{"formula": "LaScZn2", "sg": "P4/mmm", "xc": "DFT (r2SCAN)", "A^U": 2.3}